{"compound": "thermal ALD of W on W(110) from WO2Cl2, then B2H6", "system": "doses: 10 Pa for 2 s then 100 Pa for 10 s, with 5 s purges", "method": "a mean-field microkinetic model on optB88-vdW//rev-vdW-DF2 (worse than guessing on published processes)", "remark": "this model missed its lab check; saturation is unsure, as dense layers rebuild the surface; no growth of W, with solid B6O favoured; that may be false, as this functional puts deposition too far uphill", "net growth per cycle of tungsten at a deposition temperature of 100 °C [atoms/nm²]": 0.00}